Formula, Space group, Case, Method, Remark, Result
NiCdSb₄, P2₁/c, -, LDA (VWN), -, "near-Fermi-level density of states (DOS, window half-width ≈ 0.4 eV) 0.559 states/eV per atom"
La2Sb, I4/mmm, "Sn substituting for Sb, 1 in 10", DFT (LDA), -, cell parameter a 4.527 angstrom; length of lattice vector c 17.94 angstrom; average distance from the impurity site to the 9 nearest atoms 3.312 angstrom; volume change per atom 0.269 %
PbGeO₂, Pc, "sheet, 2-layer slab", rev-vdW-DF2, -, CBM depth below vacuum 2.73 eV
WGeSi, I4mm, -, DFT (LDA), -, "near-Fermi-level density of states (DOS, window half-width ≈ 0.2 eV) 0.169 states/eV per atom; average Fermi velocity 4.900 10⁵ m/s"
PdAs₂, Pa3̄, "(001) slab, film thickness 11.9 Å", DFT (LDA), -, computed Eg 0.00 eV
TiWO₅, Pmn2₁, -, PET-OMAD-S (machine-learned potential), without LO-TO splitting, maximum zone-center phonon frequency (no LO-TO splitting) 976 cm⁻¹
ZrTiSe4, -, sheet, DFT (r2SCAN), -, VBM depth below vacuum 5.55 eV
Ni3Ga2Sn2, C2/m, -, DFT (LDA), -, "near-Fermi-level density of states (DOS, window half-width ≈ 0.2 eV) 0.346 states/eV per atom"
Ti₉WGe₆, Amm2, -, DFT (PBE), -, "near-Fermi-level density of states (DOS, window half-width ≈ 0.4 eV) 0.805 states/eV per atom"
zinc blende HgSe, F4̄3m, "Bi dopant on a Se site, 1 of 16 replaced", MACE-MPA-0 (machine-learned potential), -, ΔE_sub 1.14 eV
AuInTe₂, R3m, "Ag dopant on an Au site, 1 of 7 replaced", MACE-MPA-0 (machine-learned potential), -, ΔE_sub -0.10 eV
NaBiSn₂O₆, R3, -, DFT (PBEsol), -, bulk modulus B0 126 GPa